First-principles data

Crystal, Symmetry, System, Functional, Remark, Net spin moment of the cell [μB], Largest spin moment on one atom [μB]
InGa7TeSe7, P1, "neutral gallium vacancy (V(Ga)) (site 3 of 7), 32-site supercell", GAM, "doubtful: the moment doesn't fit the electron count, so bands are partly filled on this k-mesh", 0.756, 0.165